Computed values

the gas-phase reaction ZnMe(nPr) → ZnHMe + propene was studied in transition-state theory on ωB97M(2)//PBE0-D3(BJ) (remark: not checked against measurements), where its decadic logarithm of k∞ in s⁻¹ at a temperature of 200 °C equals -7.7, its decadic logarithm of k∞ in s⁻¹ at a temperature of 300 °C equals -4.0 and its decadic logarithm of k∞ in s⁻¹ at a temperature of 400 °C equals -1.4.
Within transition-state theory on CCSD(T)//PBE0-D3(BJ), the gas-phase reaction Sb(OtBu)3 → Sb(OH)(OtBu)2 + Me2C=CH2 (remark: not checked against measurements) is found to have a decadic logarithm of k∞ in s⁻¹ at a temperature of 200 °C of -11.9, a decadic logarithm of k∞ in s⁻¹ at a temperature of 300 °C of -7.4 and a decadic logarithm of k∞ in s⁻¹ at a temperature of 400 °C of -4.2.
the gas-phase reaction GaH2(NEtMe) → GaH + HNEtMe was studied in transition-state theory on ωB97M(2)//PBE0-D3(BJ) (remark: not checked against measurements), where its decadic logarithm of k∞ in s⁻¹ at a temperature of 200 °C equals -15.0, its decadic logarithm of k∞ in s⁻¹ at a temperature of 300 °C equals -10.1 and its decadic logarithm of k∞ in s⁻¹ at a temperature of 400 °C equals -6.6.
Within transition-state theory on PBE0-D3(BJ), the gas-phase reaction Ti(OEt)4 → Ti(OH)(OEt)3 + C2H4 (remark: not checked against measurements) is found to have a decadic logarithm of k∞ in s⁻¹ at a temperature of 200 °C of -15.9, a decadic logarithm of k∞ in s⁻¹ at a temperature of 300 °C of -10.8 and a decadic logarithm of k∞ in s⁻¹ at a temperature of 400 °C of -7.1.
the gas-phase reaction InCl2(NiPr2) → InHCl2 + iPrN=CMe2 was studied in transition-state theory on CCSD(T)//PBE0-D3(BJ) (remark: not checked against measurements), where its decadic logarithm of k∞ in s⁻¹ at a temperature of 200 °C equals -3.0, its decadic logarithm of k∞ in s⁻¹ at a temperature of 300 °C equals -0.1 and its decadic logarithm of k∞ in s⁻¹ at a temperature of 400 °C equals 1.8.
Within transition-state theory on CCSD(T)//PBE0-D3(BJ), the gas-phase reaction SiH3(NCO) → SiH2 + HNCO (remark: not checked against measurements) is found to have a decadic logarithm of k∞ in s⁻¹ at a temperature of 200 °C of -23.8, a decadic logarithm of k∞ in s⁻¹ at a temperature of 300 °C of -17.2 and a decadic logarithm of k∞ in s⁻¹ at a temperature of 400 °C of -12.6.
Within transition-state theory on ωB97M-V//PBE0-D3(BJ), the gas-phase reaction InH2(hmds) → InH + SiMe3(NHSiMe3) (hmds: bis(trimethylsilyl)amido) (remark: not checked against measurements) is found to have a decadic logarithm of k∞ in s⁻¹ at a temperature of 200 °C of -8.8, a decadic logarithm of k∞ in s⁻¹ at a temperature of 300 °C of -5.0 and a decadic logarithm of k∞ in s⁻¹ at a temperature of 400 °C of -2.2.
Within transition-state theory on ωB97M-V//PBE0-D3(BJ), the gas-phase reaction GaH2(hmds) → GaH + SiMe3(NHSiMe3) (hmds: bis(trimethylsilyl)amido) (remark: not checked against measurements) is found to have a decadic logarithm of k∞ in s⁻¹ at a temperature of 200 °C of -13.9, a decadic logarithm of k∞ in s⁻¹ at a temperature of 300 °C of -9.1 and a decadic logarithm of k∞ in s⁻¹ at a temperature of 400 °C of -5.8.
Within transition-state theory on ωB97M(2)//PBE0-D3(BJ), the gas-phase reaction HfCp(NMe2)3 → HfCpH(NMe2)2 + MeN=CH2 (remark: not checked against measurements) is found to have a decadic logarithm of k∞ in s⁻¹ at a temperature of 200 °C of -8.7, a decadic logarithm of k∞ in s⁻¹ at a temperature of 300 °C of -5.0 and a decadic logarithm of k∞ in s⁻¹ at a temperature of 400 °C of -2.3.
Within transition-state theory on CCSD(T)//ωB97M-V, the gas-phase reaction Pb(OEt)4 → Pb(OH)(OEt)3 + C2H4 (remark: not checked against measurements) is found to have a decadic logarithm of k∞ in s⁻¹ at a temperature of 200 °C of -12.8, a decadic logarithm of k∞ in s⁻¹ at a temperature of 300 °C of -8.1 and a decadic logarithm of k∞ in s⁻¹ at a temperature of 400 °C of -4.8.
the gas-phase reaction GaH2(OSiMe3) → GaH + SiMe3(OH) was studied in transition-state theory on PBE0-D3(BJ) (remark: not checked against measurements), where its decadic logarithm of k∞ in s⁻¹ at a temperature of 200 °C equals -11.5, its decadic logarithm of k∞ in s⁻¹ at a temperature of 300 °C equals -7.1 and its decadic logarithm of k∞ in s⁻¹ at a temperature of 400 °C equals -3.9.
the gas-phase reaction GaH2(OiPr) → GaH2(OH) + propene was studied in transition-state theory on ωB97M-V//PBE0-D3(BJ) (remark: not checked against measurements), where its decadic logarithm of k∞ in s⁻¹ at a temperature of 200 °C equals -14.8, its decadic logarithm of k∞ in s⁻¹ at a temperature of 300 °C equals -9.8 and its decadic logarithm of k∞ in s⁻¹ at a temperature of 400 °C equals -6.2.
Within transition-state theory on r2SCAN-D4//PBE0-D3(BJ), the gas-phase reaction Hf(NEt2)4 → Hf(NHEt)(NEt2)3 + C2H4 (remark: not checked against measurements) is found to have a decadic logarithm of k∞ in s⁻¹ at a temperature of 200 °C of -15.6, a decadic logarithm of k∞ in s⁻¹ at a temperature of 300 °C of -10.6 and a decadic logarithm of k∞ in s⁻¹ at a temperature of 400 °C of -7.1.
the gas-phase reaction SnH3(vinyl) → SnH4 + C2H2 was studied in transition-state theory on r2SCAN-D4//PBE0-D3(BJ) (remark: not checked against measurements), where its decadic logarithm of k∞ in s⁻¹ at a temperature of 200 °C equals -22.6, its decadic logarithm of k∞ in s⁻¹ at a temperature of 300 °C equals -16.2 and its decadic logarithm of k∞ in s⁻¹ at a temperature of 400 °C equals -11.6.
Within transition-state theory on ωB97M-V//PBE0-D3(BJ), the gas-phase reaction MoCpEt(CO)3 → MoCpH(CO)3 + C2H4 (remark: not checked against measurements) is found to have a decadic logarithm of k∞ in s⁻¹ at a temperature of 200 °C of -9.1, a decadic logarithm of k∞ in s⁻¹ at a temperature of 300 °C of -5.1 and a decadic logarithm of k∞ in s⁻¹ at a temperature of 400 °C of -2.2.
Within transition-state theory on r2SCAN-D4//PBE0-D3(BJ), the gas-phase reaction Pb(NMe2)4 → PbH(NMe2)3 + MeN=CH2 (remark: not checked against measurements; the program warned about an electronic state) is found to have a decadic logarithm of k∞ in s⁻¹ at a temperature of 200 °C of 4.5, a decadic logarithm of k∞ in s⁻¹ at a temperature of 300 °C of 6.4 and a decadic logarithm of k∞ in s⁻¹ at a temperature of 400 °C of 7.7.
the gas-phase reaction Al(tBu)3 → AlH(tBu)2 + Me2C=CH2 was studied in transition-state theory on ωB97M-V//PBE0-D3(BJ) (remark: not checked against measurements), where its decadic logarithm of k∞ in s⁻¹ at a temperature of 200 °C equals -1.1, its decadic logarithm of k∞ in s⁻¹ at a temperature of 300 °C equals 1.4 and its decadic logarithm of k∞ in s⁻¹ at a temperature of 400 °C equals 3.2.
Within transition-state theory on ωB97M-V//PBE0-D3(BJ), the gas-phase reaction Se(NiPr2)2 → Se(NHiPr)(NiPr2) + propene (remark: not checked against measurements) is found to have a decadic logarithm of k∞ in s⁻¹ at a temperature of 200 °C of -17.1, a decadic logarithm of k∞ in s⁻¹ at a temperature of 300 °C of -11.8 and a decadic logarithm of k∞ in s⁻¹ at a temperature of 400 °C of -8.1.
the gas-phase reaction SiCl3(NHEt) → SiHCl3 + HN=CHMe was studied in transition-state theory on ωB97M(2)//PBE0-D3(BJ) (remark: not checked against measurements), where its decadic logarithm of k∞ in s⁻¹ at a temperature of 200 °C equals -21.0, its decadic logarithm of k∞ in s⁻¹ at a temperature of 300 °C equals -15.1 and its decadic logarithm of k∞ in s⁻¹ at a temperature of 400 °C equals -10.9.
Within transition-state theory on r2SCAN-D4//PBE0-D3(BJ), the gas-phase reaction HfCl3(O2CH) → HfHCl3 + CO2 (remark: not checked against measurements; the saddle lies below the separated products) is found to have a decadic logarithm of k∞ in s⁻¹ at a temperature of 200 °C of -5.4, a decadic logarithm of k∞ in s⁻¹ at a temperature of 300 °C of -2.2 and a decadic logarithm of k∞ in s⁻¹ at a temperature of 400 °C of 0.1.
Within transition-state theory on r2SCAN-D4//PBE0-D3(BJ), the gas-phase reaction B(NEtMe)3 → BH(NEtMe)2 + MeN=CHMe (remark: not checked against measurements) is found to have a decadic logarithm of k∞ in s⁻¹ at a temperature of 200 °C of -16.0, a decadic logarithm of k∞ in s⁻¹ at a temperature of 300 °C of -10.7 and a decadic logarithm of k∞ in s⁻¹ at a temperature of 400 °C of -7.0.
Within transition-state theory on ωB97M-V//PBE0-D3(BJ), the gas-phase reaction BMe2(NEt2) → BMe2(NHEt) + C2H4 (remark: not checked against measurements) is found to have a decadic logarithm of k∞ in s⁻¹ at a temperature of 200 °C of -24.6, a decadic logarithm of k∞ in s⁻¹ at a temperature of 300 °C of -17.9 and a decadic logarithm of k∞ in s⁻¹ at a temperature of 400 °C of -13.2.
the gas-phase reaction SbH2(nPr) → SbH + C3H8 was studied in transition-state theory on CCSD(T)//PBE0-D3(BJ) (remark: not checked against measurements; the products need a change of spin), where its decadic logarithm of k∞ in s⁻¹ at a temperature of 200 °C equals -6.4, its decadic logarithm of k∞ in s⁻¹ at a temperature of 300 °C equals -2.9 and its decadic logarithm of k∞ in s⁻¹ at a temperature of 400 °C equals -0.4.
the gas-phase reaction SiH3(NEtMe) → SiH3(NHMe) + C2H4 was studied in transition-state theory on ωB97M(2)//PBE0-D3(BJ) (remark: not checked against measurements), where its decadic logarithm of k∞ in s⁻¹ at a temperature of 200 °C equals -19.0, its decadic logarithm of k∞ in s⁻¹ at a temperature of 300 °C equals -13.3 and its decadic logarithm of k∞ in s⁻¹ at a temperature of 400 °C equals -9.4.
Within transition-state theory on ωB97M-V//PBE0-D3(BJ), the gas-phase reaction SeH(vinyl) → Se + C2H4 (remark: not checked against measurements; spin-contaminated; the products need a change of spin) is found to have a decadic logarithm of k∞ in s⁻¹ at a temperature of 200 °C of -7.8, a decadic logarithm of k∞ in s⁻¹ at a temperature of 300 °C of -4.1 and a decadic logarithm of k∞ in s⁻¹ at a temperature of 400 °C of -1.5.
Within transition-state theory on ωB97M-V//PBE0-D3(BJ), the gas-phase reaction Se(NiPr2)2 → SeH(NiPr2) + iPrN=CMe2 (remark: not checked against measurements; unsure, as CCSD(T) disagrees) is found to have a decadic logarithm of k∞ in s⁻¹ at a temperature of 200 °C of -7.7, a decadic logarithm of k∞ in s⁻¹ at a temperature of 300 °C of -4.0 and a decadic logarithm of k∞ in s⁻¹ at a temperature of 400 °C of -1.4.
Within transition-state theory on ωB97M(2)//ωB97M-V, the gas-phase reaction Hf(OEt)4 → HfH(OEt)3 + MeCHO (remark: not checked against measurements; the saddle lies below the separated products) is found to have a decadic logarithm of k∞ in s⁻¹ at a temperature of 200 °C of -10.4, a decadic logarithm of k∞ in s⁻¹ at a temperature of 300 °C of -6.4 and a decadic logarithm of k∞ in s⁻¹ at a temperature of 400 °C of -3.5.
the gas-phase reaction Te(NHMe)2 → TeH(NHMe) + HN=CH2 was studied in transition-state theory on PBE0-D3(BJ) (remark: not checked against measurements), where its decadic logarithm of k∞ in s⁻¹ at a temperature of 200 °C equals -7.7, its decadic logarithm of k∞ in s⁻¹ at a temperature of 300 °C equals -4.0 and its decadic logarithm of k∞ in s⁻¹ at a temperature of 400 °C equals -1.4.
the gas-phase reaction TiCl3(O2CH) → TiHCl3 + CO2 was studied in transition-state theory on r2SCAN-D4//PBE0-D3(BJ) (remark: not checked against measurements), where its decadic logarithm of k∞ in s⁻¹ at a temperature of 200 °C equals -3.2, its decadic logarithm of k∞ in s⁻¹ at a temperature of 300 °C equals -0.3 and its decadic logarithm of k∞ in s⁻¹ at a temperature of 400 °C equals 1.7.
Within transition-state theory on ωB97M(2)//PBE0-D3(BJ), the gas-phase reaction ZrCl3(NiPr2) → ZrCl3(NHiPr) + propene (remark: not checked against measurements) is found to have a decadic logarithm of k∞ in s⁻¹ at a temperature of 200 °C of -16.4, a decadic logarithm of k∞ in s⁻¹ at a temperature of 300 °C of -11.0 and a decadic logarithm of k∞ in s⁻¹ at a temperature of 400 °C of -7.3.
the gas-phase reaction BMe2(NiPr2) → BHMe2 + iPrN=CMe2 was studied in transition-state theory on PBE0-D3(BJ) (remark: not checked against measurements), where its decadic logarithm of k∞ in s⁻¹ at a temperature of 200 °C equals -9.2, its decadic logarithm of k∞ in s⁻¹ at a temperature of 300 °C equals -5.2 and its decadic logarithm of k∞ in s⁻¹ at a temperature of 400 °C equals -2.3.
Within transition-state theory on r2SCAN-D4//ωB97M-V, the gas-phase reaction SnH2 → Sn + H2 (remark: not checked against measurements; the products need a change of spin) is found to have a decadic logarithm of k∞ in s⁻¹ at a temperature of 200 °C of 0.6, a decadic logarithm of k∞ in s⁻¹ at a temperature of 300 °C of 2.8 and a decadic logarithm of k∞ in s⁻¹ at a temperature of 400 °C of 4.3.